With ωB97M-V with measured sublimation enthalpies and rev-vdW-DF2's formation energy of the solid, we obtain for the reaction 1/2 [RhCl(PF3)2]2(g) + 4/3 Al(CH3)3(g) → RhAl(s) + 1/3 AlCl3(g) + 2 PF3(g) + 4 CH3(g) (remark: this method missed its lab check) a reaction enthalpy at 298 K of 4.47 eV.
Calculations on the reaction Rh(cod)Cp(g) + 1/4 CH3CH2OH(g) → Rh(s) + cod(g) + CpH(g) + 1/4 CH2CO(g) (cod: 1,5-cyclooctadiene) with ωB97M(2) with measured sublimation enthalpies (remark: the same calculation in ωB97M-V missed its lab check) yield a reaction enthalpy at 298 K of 1.08 eV.
With CCSD(T) with measured sublimation enthalpies and rev-vdW-DF2's formation energy of the solid, we obtain for the reaction Ni(acac)2(g) + 2 SiH4(g) → NiSi2(s) + 3 C2H2(g) + 4 CO(g) + 8 H2(g) (acac: acetylacetonate) a reaction enthalpy at 298 K of 8.61 eV.
With ωB97M(2) with measured sublimation enthalpies and rev-vdW-DF2's formation energy of the solid, we obtain for the reaction 7 Al(CH3CH(CH2)CH3)3(g) + TiCl4(g) → Al3Ti(s) + 4 Al(CH3CH(CH2)CH3)2Cl(g) + 13 CH3C(CH2)CH3(g) + 13/2 H2(g) (remark: the same calculation in ωB97M-V missed its lab check) a reaction enthalpy at 298 K of 6.51 eV.
Calculations on the reaction IrCl(CO)3(g) + 1/2 H2(g) → Ir(s) + 3 CO(g) + HCl(g) with ωB97M-V with measured sublimation enthalpies (remark: this method missed its lab check) yield a reaction enthalpy at 298 K of 1.04 eV.
With ωB97M(2) with measured sublimation enthalpies, we obtain for the reaction Ru(C6H6)(tmm)(g) + 4 O2(g) → Ru(s) + C6H6(g) + 4 CO2(g) + 3 H2(g) (tmm: trimethylenemethane) (remark: the same calculation in ωB97M-V missed its lab check) a reaction enthalpy at 298 K of -17.74 eV.
Calculations on the reaction 2 Ni(Me-amd)2(g) + 1/2 Si2H6(g) → Ni2Si(s) + 4 CH3CHNCH3(g) + 4 HCN(g) + 7/2 H2(g) (Me-amd: N,N'-dimethylacetamidinate) with ωB97M(2) with measured sublimation enthalpies and rev-vdW-DF2's formation energy of the solid (remark: the same calculation in ωB97M-V missed its lab check) yield a reaction enthalpy at 298 K of 3.41 eV.
With ωB97M(2) with measured sublimation enthalpies, we obtain for the reaction Mo(PhMe)2(g) + 22 (CH3)2NNH2(g) → Mo(s) + 22 HN(CH3)2(g) + 14 HCN(g) + 8 NH3(g) (remark: the same calculation in ωB97M-V missed its lab check) a reaction enthalpy at 298 K of -9.06 eV.
Calculations on the reaction Ni(PF3)4(g) + 2 Al(CH3)2Cl(g) + 3/2 H2(g) → NiAl(s) + Al(CH3)Cl2(g) + 4 PF3(g) + 3 CH4(g) with ωB97M-V with measured sublimation enthalpies and rev-vdW-DF2's formation energy of the solid (remark: this method missed its lab check) yield a reaction enthalpy at 298 K of -1.77 eV.
Calculations on the reaction 31 Ni(CH2CHCH2)Cp(g) + 6 Si2Cl6(g) + 18 H2(g) → Ni31Si12(s) + 31 CpH(g) + 31 CH2CCH2(g) + 36 HCl(g) with ωB97M(2) with measured sublimation enthalpies and rev-vdW-DF2's formation energy of the solid (remark: the same calculation in ωB97M-V missed its lab check) yield a reaction enthalpy at 298 K of 74.22 eV.
With CCSD(T) with measured sublimation enthalpies and rev-vdW-DF2's formation energy of the solid, we obtain for the reaction Ti(N(CH3)2)3Cp(g) + Al(CH3)3(g) → TiAl(s) + 15/4 C2H4(g) + 3 HCN(g) + 7/2 CH4(g) a reaction enthalpy at 298 K of 4.79 eV.
With CCSD(T) with measured sublimation enthalpies and rev-vdW-DF2's formation energy of the solid, we obtain for the reaction [AlH(CH3)2]3(g) + RuO4(g) → RuAl(s) + 2 Al(CH3)3(g) + 5/4 O2(g) + 3/2 H2O(g) a reaction enthalpy at 298 K of -1.66 eV.